At the HSE06 hybrid DFT level, interstitial H near the interface of Al2O3 on As-terminated In0.5Ga0.5As(001) (in In0.5Ga0.5As at a distance of 1.6 Å from its lower As-terminated (001) interface with Al2O3 (no. 2), 1-fold As-coordinated at q = +1, 1-fold at q = -1) (remark: one site in one model; a metastable level; its depth differs with its charge; this method missed its lab check; includes rebonding) shows an offset ΔQ of the potential energy minima in the configuration coordinate diagram, 0/-1 of 18.1 amu^½ Å.

According to DD-r2SCAN, Hf_i in baddeleyite-type HfO2 (spin state with total moment 1 μB for defect charge +1 and 0 μB for defect charge 0, metastable form of the defect at charge +1) has a generalized coordinate change ΔQ, charge states +1/0 of 3.05 amu^½ Å and a peak atomic displacement for the +1/0 charge-state pair of 0.14 Å.

According to DD-r2SCAN, Ni_Si in diamond cubic Si in Fd-3m (spin-polarized, total moment 0 μB at charge state 0 and 1 μB at charge state -1) (remark: the spin is unsure) has a generalized coordinate change ΔQ, charge states 0/-1 of 2.31 amu^½ Å and a peak atomic displacement for the 0/-1 charge-state pair of 0.14 Å.

According to HISS, S on N's site in β-Si3N4 in P63/m (on the N site with 3 Si neighbours at a mean 1.74 Å, net spin 0 μB at charge -1 and 1 μB at charge -2, in a metastable form at charge -1) (remark: it has rearranged away from the named sites; one charge is never the lowest (negative U)) has a generalized coordinate change ΔQ, charge states -1/-2 of 3.76 amu^½ Å and a peak atomic displacement for the -1/-2 charge-state pair of 0.50 Å.

According to HSE06 hybrid DFT, interstitial O near the a-SiO2/a-InGaZnO4 interface (amorphous InGaZnO4 layer, 1.1 Å away from interface 2, bonded to 3 indium when the charge is +2, and to 1 gallium and 2 zinc when it is -2) (remark: one site in one model; a metastable level; the glass itself may hold the carrier; the defect moves or rebonds away from this site; this method missed its lab check; includes rebonding) has an offset ΔQ of the potential energy minima in the configuration coordinate diagram, 0/-1 of 18.7 amu^½ Å.

At the DD-r2SCAN level, F_C in 4H-SiC (quasi-cubic (k) C site, total magnetic moment 0 μB for q = +3 and 1 μB for q = +2, metastable configuration for q = +3) (remark: one charge is never the lowest (negative U)) shows a generalized coordinate change ΔQ, charge states +3/+2 of 2.76 amu^½ Å and a peak atomic displacement for the +3/+2 charge-state pair of 0.51 Å.

At the HSE06 hybrid DFT level, Ir_i in wurtzite GaN (spin-polarized, total moment 1 μB at charge state +2 and 0 μB at charge state +1) (remark: one charge is never the lowest (negative U)) shows a generalized coordinate change ΔQ, charge states +2/+1 of 1.57 amu^½ Å and a peak atomic displacement for the +2/+1 charge-state pair of 0.12 Å.

According to r2SCAN meta-GGA, P_O in alpha-Al2O3 (spin state with total moment 1 μB for defect charge +2 and 0 μB for defect charge +1, metastable form of the defect at charge +1) (remark: one charge is never the lowest (negative U)) has a generalized coordinate change ΔQ, charge states +2/+1 of 2.27 amu^½ Å and a peak atomic displacement for the +2/+1 charge-state pair of 0.24 Å.

At the HSE06 hybrid DFT level, an O vacancy near the SiO2/strained-Si0.75Ge0.25(001) interface, strain set by Si (site in the amorphous SiO2 film, 4.5 Å off interface 2, CN = 2 (Si)) (remark: one site in one model; one charge is only metastable; not converged with the cell's size; this method missed its lab check; includes rebonding) shows an offset ΔQ of the potential energy minima in the configuration coordinate diagram, +2/0 of 19.0 amu^½ Å.

According to HSE06 hybrid DFT, a vacancy of O in HfSiO4 in I41/amd (net spin 1 μB at charge +1 and 0 μB at charge 0) (remark: one charge is never the lowest (negative U)) has a generalized coordinate change ΔQ, charge states +1/0 of 3.27 amu^½ Å and a peak atomic displacement for the +1/0 charge-state pair of 0.25 Å.

At the HSE06 hybrid DFT level, a vacant O site near the interface of SiO2 on 4H-SiC (0001) and (000-1) (interface 2 between 4H-SiC (C face, (000-1)) and amorphous SiO2, 1.7 Å into the SiO2, 2 Si nearest neighbours) (remark: one site in one model; this method missed its lab check; includes rebonding) shows an offset ΔQ of the potential energy minima in the configuration coordinate diagram, +2/0 of 10.6 amu^½ Å.

At the DD-r2SCAN level, interstitial H in monoclinic ZrO2 in P21/c (net spin 0 μB at charge +1 and 1 μB at charge 0) (remark: one charge is never the lowest (negative U)) shows a generalized coordinate change ΔQ, charge states +1/0 of 1.72 amu^½ Å and a peak atomic displacement for the +1/0 charge-state pair of 0.19 Å.

At the r2SCAN meta-GGA level, B_Si in alpha-quartz SiO2 in P3221 (spin state with total moment 2 μB for defect charge +1 and 1 μB for defect charge 0, metastable form of the defect at charge 0) (remark: the same atoms are lower as another defect; one charge would lose its carrier to a band) shows a generalized coordinate change ΔQ, charge states +1/0 of 2.13 amu^½ Å and a peak atomic displacement for the +1/0 charge-state pair of 0.20 Å.

At the HSE06 hybrid DFT level, interstitial O near the a-HfO2/a-InGaZn4O7 interface (0.5 Å into the amorphous InGaZn4O7 from interface 1, bonded to 1 Ga + 1 Hf + 1 O at charge 0, bonded to 1 Ga + 1 Hf + 2 Zn at charge -2) (remark: one site in one model; a metastable level; the glass itself may hold the carrier; this method missed its lab check; includes rebonding) shows an offset ΔQ of the potential energy minima in the configuration coordinate diagram, 0/-1 of 6.8 amu^½ Å.

At the HSE06 hybrid DFT level, near-interface oxygen vacancy in a-Al2O3/a-In3GaZn2O8 (site in the amorphous Al2O3 film, 1.2 Å off interface 1, CN = 3 (Al)) (remark: one site in one model; one charge is only metastable; not converged with the cell's size; a lower structure may be missing; this method missed its lab check; includes rebonding) shows an offset ΔQ of the potential energy minima in the configuration coordinate diagram, +2/0 of 22.9 amu^½ Å.

According to HISS, Zn on Si's site in Si2N2O in Cmc21 (net spin 3 μB at charge +1 and 2 μB at charge 0, in a metastable form at charge 0) (remark: the spin is unsure) has a generalized coordinate change ΔQ, charge states +1/0 of 1.31 amu^½ Å and a peak atomic displacement for the +1/0 charge-state pair of 0.12 Å.

According to HSE06 hybrid DFT, near-interface oxygen vacancy in a-Al2O3/a-SiO2 (site in the amorphous Al2O3 film, 0.5 Å off interface 2, CN = 3 (Al)) (remark: one site in one model; includes a wider rearrangement of the stack; not converged with the cell's size; a lower structure may be missing; this method missed its lab check; includes rebonding) has an offset ΔQ of the potential energy minima in the configuration coordinate diagram, +2/0 of 24.9 amu^½ Å.

According to r2SCAN meta-GGA, S_Si in zinc-blende Si0.5Ge0.5 in F-43m (ordered-alloy cell, N↑ − N↓ equivalent to 1 μB with defect charge +1 and 0 μB with defect charge 0) has a generalized coordinate change ΔQ, charge states +1/0 of 0.51 amu^½ Å and a peak atomic displacement for the +1/0 charge-state pair of 0.01 Å.

At the HISS level, F_i in monoclinic InGaZnO4 in P2/m (cation-ordered cell, M = 3 μB at charge +2, M = 2 μB at charge +1, metastable structure in charge state +1) (remark: the same atoms are lower as another defect) shows a generalized coordinate change ΔQ, charge states +2/+1 of 3.89 amu^½ Å and a peak atomic displacement for the +2/+1 charge-state pair of 0.30 Å.

According to HSE06+D3(BJ), an O(Hf)2 dangling-bond defect near the a-HfO2/ML-MoS2 interface (a-HfO2 side of interface 1, d = 1.2 Å) (remark: one site in one model; the glass itself may hold the carrier; this method missed its lab check; includes rebonding) has an offset ΔQ of the potential energy minima in the configuration coordinate diagram, +1/-1 of 15.8 amu^½ Å.

At the HSE06 hybrid DFT level, an O vacancy near the amorphous-Al2O3/bixbyite-In2O3(001) interface (0.1 Å deep in the a-Al2O3 layer measured from interface 1, bonded to 2 Al and 2 In) (remark: one site in one model; one charge is only metastable; a nearby site is lower; a lower state of another sort isn't counted; includes a wider rearrangement of the stack; not converged with the cell's size; a lower structure may be missing; this method missed its lab check; includes rebonding) shows an offset ΔQ of the potential energy minima in the configuration coordinate diagram, +2/0 of 13.9 amu^½ Å.

According to DD-r2SCAN, Be on In's site in bixbyite In2O3 in Ia-3 (on the In site with 6 O neighbours at a mean 2.19 Å, net spin 1 μB at charge 0 and 0 μB at charge -1) (remark: the same atoms are lower as another defect) has a generalized coordinate change ΔQ, charge states 0/-1 of 3.07 amu^½ Å and a peak atomic displacement for the 0/-1 charge-state pair of 0.17 Å.

According to HSE06 hybrid DFT, interstitial N in β-Ga2O3 in C2/m (net spin 1 μB at charge +4 and 0 μB at charge +3) (remark: the same atoms are lower as another defect) has a generalized coordinate change ΔQ, charge states +4/+3 of 2.83 amu^½ Å and a peak atomic displacement for the +4/+3 charge-state pair of 0.21 Å.

At the DD-r2SCAN level, Cu_Ge in diamond-cubic Ge in Fd-3m (spin-polarized, total moment 1 μB at charge state 0 and 2 μB at charge state -1) (remark: the spin is unsure; depends on the cell's size) shows a generalized coordinate change ΔQ, charge states 0/-1 of 1.78 amu^½ Å and a peak atomic displacement for the 0/-1 charge-state pair of 0.06 Å.

At the HSE06 hybrid DFT level, interstitial O near the a-Al2O3/a-InGa3Zn2O8 interface (6.4 Å into the amorphous InGa3Zn2O8 from interface 2, bonded to 1 O at charge +2, bonded to 1 Ga + 2 In + 1 Zn at charge -2) (remark: one site in one model; the defect moves or rebonds away from this site; this method missed its lab check; includes rebonding) shows an offset ΔQ of the potential energy minima in the configuration coordinate diagram, 0/-2 of 15.0 amu^½ Å.